crystal, system, functional, remark, result
InGaZnO4 in the amorphous state, "O atom (bonded to 1 Ga and 3 Zn; 2.71 Å from the defect) at an O vacancy (charge +2; the missing O was bonded to 2 Ga and 1 Zn; nearest metals Zn at 1.8 Å, Ga at 2.2 Å, Ga at 2.3 Å, Zn at 2.9 Å and Zn at 3.4 Å)", r2SCAN, such values missed their lab check; a learned potential made the glass, quadrupole coupling C_Q of ¹⁷O -1.41 MHz; field-gradient asymmetry η 0.78
a-InGaZnO (In:Ga:Zn = 1:3:6), "O atom (bonded to 2 Ga and 1 Zn; 2.88 Å from the defect) at an O vacancy holding two H (charge +2; as one H on metal and a hydroxyl; the missing O was bonded to 1 In, 1 Ga and 1 Zn; nearest metals Ga at 2.1 Å, Zn at 2.5 Å, In at 2.7 Å, Zn at 3.3 Å and Ga at 3.5 Å)", r2SCAN, such values missed their lab check; a learned potential made the glass, quadrupole coupling C_Q of ¹⁷O 5.08 MHz; field-gradient asymmetry η 0.53
a-GaZnO (Ga:Zn = 1:5), "O atom (bonded to 1 Ga and 3 Zn at 1.86 to 2.23 Å), undefected host, quenched structure no. 2", HSE06 on r2SCAN geometries, such values missed their lab check; a learned potential made the glass, quadrupole coupling C_Q of ¹⁷O -1.60 MHz
a-InGaZnO (In:Ga:Zn = 3:1:1), "O atom (bonded to 3 In and 1 Zn; 3.61 Å from the defect) at an O vacancy (charge 0; the missing O was bonded to 1 In and 3 Zn; nearest metals In at 1.2 Å, Zn at 2.0 Å, Zn at 2.4 Å, Zn at 2.8 Å and Zn at 3.3 Å)", HSE06 on r2SCAN geometries, such values missed their lab check; a learned potential made the glass, quadrupole coupling C_Q of ¹⁷O 2.78 MHz
amorphous In-Ga oxide (In:Ga = 1:1), "O atom (bonded to 3 Ga; 3.03 Å from the defect) at an O vacancy (charge +2; the missing O was bonded to 1 In and 2 Ga; nearest metals Ga at 1.7 Å, Ga at 1.8 Å, In at 2.1 Å, Ga at 3.0 Å and Ga at 3.2 Å)", HSE06 on r2SCAN geometries, such values missed their lab check; a learned potential made the glass, quadrupole coupling C_Q of ¹⁷O 5.84 MHz
a-InZnO (In:Zn = 1:5), "O atom (bonded to 1 In and 3 Zn at 1.99 to 2.09 Å), undefected host, quenched structure no. 2", r2SCAN, such values missed their lab check; a learned potential made the glass, quadrupole coupling C_Q of ¹⁷O -2.97 MHz; field-gradient asymmetry η 0.34
a-InGaO (In:Ga = 2:1), "O atom (bonded to 2 In and 1 Ga; 3.45 Å from the defect) at interstitial H (charge -1; as a hydroxyl; nearest metals Ga at 2.3 Å, In at 2.6 Å, Ga at 2.7 Å, In at 3.0 Å and Ga at 3.5 Å)", LAK on r2SCAN geometries, "such values missed their lab check; a learned potential made the glass; it may ionize in a larger cell; metals trap two of the electrons, and in HSE06 such forms are almost never as stable as charge +1; includes a lasting rearrangement of the glass", quadrupole coupling C_Q of ¹⁷O -3.93 MHz
amorphous In-Ga-Zn oxide (In:Ga:Zn = 3:1:2), "O atom (bonded to 3 In and 1 Ga; to 2 In and 1 Ga without the defect; 3.07 Å from the defect) at interstitial H (charge +1; as a hydroxyl; nearest metals In at 2.6 Å, In at 2.6 Å, In at 2.7 Å, In at 3.1 Å and In at 3.3 Å)", r2SCAN, such values missed their lab check; a learned potential made the glass, quadrupole coupling C_Q of ¹⁷O 4.59 MHz; field-gradient asymmetry η 0.58
a-InGaZnO (In:Ga:Zn = 2:1:2), "O atom (bonded to 2 In, 1 Ga and 1 Zn at 1.90 to 2.40 Å), undefected host, quenched structure no. 3", HSE06 on r2SCAN geometries, such values missed their lab check; a learned potential made the glass, quadrupole coupling C_Q of ¹⁷O 1.05 MHz
a-InZnO (In:Zn = 1:1), "O atom (of a hydroxyl; neighbours Zn at 1.98 Å (which has 5 O), In at 2.24 Å (5 O); H at 0.999 Å; 1.0 Å from the defect) at interstitial H (charge -1; as a hydroxyl; nearest metals Zn at 2.4 Å, Zn at 2.4 Å, Zn at 2.5 Å, In at 2.7 Å and In at 3.0 Å)", LAK on r2SCAN geometries, "such values missed their lab check; a learned potential made the glass; it may ionize in a larger cell; metals trap two of the electrons, and in HSE06 such forms are almost never as stable as charge +1; the sign means little, as η is near 1", quadrupole coupling C_Q of ¹⁷O -3.46 MHz; field-gradient asymmetry η 0.97
a-InGaO (In:Ga = 3:1), "O atom (bonded to 2 In and 1 Ga; 3.83 Å from the defect) at interstitial H (charge +1; as a hydroxyl; nearest metals Ga at 2.3 Å, In at 2.6 Å, In at 2.8 Å, In at 3.0 Å and In at 3.0 Å)", HSE06 on r2SCAN geometries, such values missed their lab check; a learned potential made the glass, quadrupole coupling C_Q of ¹⁷O 5.49 MHz
a-GaZnO (Ga:Zn = 5:1), "O atom (bonded to 3 Ga at 1.82 to 1.92 Å), undefected host, quenched structure no. 2", r2SCAN, such values missed their lab check; a learned potential made the glass, quadrupole coupling C_Q of ¹⁷O 4.39 MHz; field-gradient asymmetry η 0.64